## RuSi (Pm-3m), suspended (110)-oriented film, 0.41 nm in thickness,, 2 atomic layers, 300 K, current along [001]
r2SCAN results
remark: not checked against measurements
ballistic electrical conductance per unit transverse length: 5.11 G₀/nm
area-specific ballistic conductance G<sub>bal</sub>/A: 0.960 ×10¹⁵ S/m²
ballistic conductance per unit area normalised by its bulk value: 2.21
conductivity relative to bulk at the same constant relaxation time: 1.03

## Ta<sub>2</sub>N (P-3m1), averaged over orientations, single crystal with fully diffuse surfaces
r2SCAN with spin–orbit coupling + a Boltzmann size-effect model results
remark: not checked against measurements; its bulk resistivity comes from a calculation that missed its lab check
electrical resistivity as a 5 nm thin film at 295 K: 31.7 micro-ohm cm
electrical resistivity as a 10 nm thin film at 295 K: 26.0 micro-ohm cm
electrical resistivity as a 20 nm thin film at 295 K: 23.2 micro-ohm cm
electrical resistivity as a 50 nm thin film at 295 K: 21.7 micro-ohm cm

## reactant complex of the gas-phase oxidative addition CoCp(CO) + SiH2Cl2 → CoH(SiHCl2)Cp(CO), triplet
PW6B95-D3(BJ)//ωB97X-D3(BJ) results
remark: not checked against measurements
enthalpy at 298 K with respect to the infinitely separated reactants: -15.2 kJ/mol

## a single O adatom on Ru(0001)
transition-state theory on RPBE with r2SCAN+rVV10's prefactor results
remark: the same calculation in r2SCAN+rVV10 missed its lab check on barriers
site-to-site jump frequency per path along the easiest direction at 25 °C: 250 s⁻¹
site-to-site jump frequency per path along the easiest direction at 100 °C: 33000 s⁻¹
site-to-site jump frequency per path along the easiest direction at 250 °C: 9.1e+06 s⁻¹
site-to-site jump frequency per path along the easiest direction at 400 °C: 2.1e+08 s⁻¹

## tetragonal (P42/nmc) Hf0.5Zr0.5O2 with Cr on 18.8% of the cation sites and compensating vacancies on 4.69% of the O sites, stress-free, one quasi-random Hf13Zr13Cr6O61 cell
r2SCAN+rVV10 results
remark: not checked against measurements; the tetragonal cell is distorted, and is tetragonal only on average
tr(ε<sub>∞</sub>)/3: 4.97

## substitutional Cl on the Ru sublattice at the Σ7 (321)/[$\bar{1}$11] STGB in CsCl-type RuAl, ground-state solute position, one solute per 1.00 nm² of boundary
r2SCAN results
distance from the Cl solute to the nearest Ru atom: 2.40 angstrom
distance from the Cl solute to the nearest Al atom: 2.53 angstrom
q<sub>Bader</sub> of the Cl solute: -0.87 e
Voronoi polyhedral volume of the Cl solute atom: 16.9 Å3

## bare GaAs(110), C atom (bonded to H and 2 C) of intact adsorbed acetylacetone (enol), coverage 0.74 per nm²
r2SCAN ΔSCF on r2SCAN+rVV10 geometries results
remark: not checked against measurements
initial-state part of the C 1s shift (relative to C bonded to H and 2 C in gaseous Hacac): 1.51 eV

## bare Si(100), with buckled dimers (p(2×2)), N atom (bonded to 3 H, and to Si of the surface) of intact adsorbed NH3, coverage 0.85 per nm²
HSE06 ΔSCF on r2SCAN+rVV10 geometries results
N 1s XPS binding energy referred to the vacuum level of the surface before adsorption and calibrated to a single measured peak: 406.89 eV

## the reaction AlCpI* → Al(Cp)* + I* on Al-terminated Al3Ti(110)
RPBE//rev-vdW-DF2 results
remark: only an estimate, as no saddle converged
activation energy from the adsorbed reactant: 0.38 eV

## one Na atom on free-standing monolayer 1H-MoSe2 with O in place of one Se of the upper face, at the transition state for passing through
r2SCAN+rVV10 results
shortest Na–Mo interatomic distance: 2.51 angstrom
structural deformation energy of the sheet: 5.42 eV

## unimolecular dissociation pathway SiOF(OH)⁻ → OH⁻ + SiOF in vacuum
ωB97M-V//ωB97X-D3(BJ) results
remark: not checked against measurements
dissociation energy at 0 K: 4.59 eV

## the gas-phase dissociation ScEtCl2⁺ → ScCl2⁺ + C2H5
ωB97M-V//ωB97X-D3(BJ) results
remark: not checked against measurements
dissociation energy at 0 K: 1.52 eV